{"compound": "V2CrAl", "space_group": "No. 123", "method": "r²SCAN", "formation energy [eV/atom]": -0.13}
{"compound": "SrZn4Si2", "space_group": "No. 65", "method": "r²SCAN", "formation energy [eV/atom]": -0.20}
{"compound": "TlMnSe2", "space_group": "No. 166", "method": "r²SCAN", "formation energy [eV/atom]": -0.67}
{"compound": "gasparite-(Ce) (CeAsO4)", "method": "r²SCAN+U", "formation energy [eV/atom]": -2.68}
{"compound": "Ta2RuPdSn2", "space_group": "No. 122", "method": "r²SCAN", "formation energy [eV/atom]": -0.30}
{"compound": "CaPdCuGe2", "space_group": "No. 119", "method": "r²SCAN", "formation energy [eV/atom]": -0.56}
{"compound": "LaIn(AsO4)2", "space_group": "No. 82", "method": "r²SCAN", "formation energy [eV/atom]": -2.04}
{"compound": "Fe5GaGe2", "space_group": "No. 139", "method": "r²SCAN", "formation energy [eV/atom]": 0.01}
{"compound": "CaLaPd4Ga2", "space_group": "No. 187", "method": "r²SCAN", "formation energy [eV/atom]": -0.81}
{"compound": "Ba4CuSb3O12", "space_group": "No. 229", "method": "r²SCAN", "formation energy [eV/atom]": -2.21}
{"compound": "Ta2Mn3Ir", "space_group": "R-3m", "method": "r²SCAN", "formation energy [eV/atom]": -0.30}
{"compound": "PuCu2Si2", "space_group": "No. 139", "method": "r²SCAN", "formation energy [eV/atom]": -0.53}
{"compound": "K3AgPu2Se6", "space_group": "No. 12", "method": "r²SCAN+rVV10", "formation energy [eV/atom]": -1.41}
{"compound": "CaIn5Bi2", "space_group": "No. 55", "method": "r²SCAN+rVV10", "formation energy [eV/atom]": -0.20}
{"compound": "Ba3Ir2Ga4", "space_group": "No. 12", "method": "r²SCAN", "formation energy [eV/atom]": -0.50}
{"compound": "C6H2KN3O7", "space_group": "P21/m", "method": "r²SCAN+rVV10", "formation energy [eV/atom]": -0.36}
{"compound": "LiSr2Ge3", "space_group": "No. 58", "method": "r²SCAN", "formation energy [eV/atom]": -0.65}
{"compound": "Mn4(PO4)3", "space_group": "Cc", "method": "r²SCAN+U", "formation energy [eV/atom]": -2.39}
{"compound": "Y3TaO7", "space_group": "No. 1", "method": "r²SCAN", "formation energy [eV/atom]": -3.60}
{"compound": "Sr2Mg16Zn", "space_group": "No. 160", "method": "r²SCAN", "formation energy [eV/atom]": -0.04}
{"compound": "Ir2AuGa2", "space_group": "No. 127", "method": "r²SCAN", "formation energy [eV/atom]": -0.27}
{"compound": "CaAu8Al2", "space_group": "No. 12", "method": "r²SCAN", "formation energy [eV/atom]": -0.39}
{"compound": "Mn7Fe(PO4)12", "space_group": "No. 1", "method": "r²SCAN+U", "formation energy [eV/atom]": -2.04}
{"compound": "CsErVBr6", "space_group": "No. 149", "method": "r²SCAN+U+rVV10", "formation energy [eV/atom]": -1.80}
{"compound": "Sc3RhInAl2Ge2", "space_group": "No. 38", "method": "r²SCAN", "formation energy [eV/atom]": -0.85}
{"compound": "Y3Mg3Rh2Au", "space_group": "No. 189", "method": "r²SCAN", "formation energy [eV/atom]": -0.67}
{"compound": "Rb2HfSi2O7", "space_group": "No. 11", "method": "r²SCAN", "formation energy [eV/atom]": -3.06}
{"compound": "AsOF", "space_group": "P21/c", "method": "r²SCAN+rVV10", "formation energy [eV/atom]": -1.75}
{"compound": "CdPtUO6", "space_group": "P-31c", "method": "r²SCAN", "formation energy [eV/atom]": -1.93}
{"compound": "Rb4K2Be2O5", "space_group": "C2/m", "method": "r²SCAN", "formation energy [eV/atom]": -1.78}
{"compound": "CsEuP4O12", "space_group": "No. 14", "method": "r²SCAN", "formation energy [eV/atom]": -2.57}
{"compound": "Pd2AuAs", "space_group": "No. 63", "method": "r²SCAN", "formation energy [eV/atom]": -0.22}